Simulation summary

| Formula | Space group | Case | Method | E_f [eV] |
|---|---|---|---|---|
| Zn7S6Te | R3m | neutral S vacancy (site 4 of 6), 42-atom cell, from the pure elements | SevenNet-l3i5 (machine-learned potential) | 3.9 |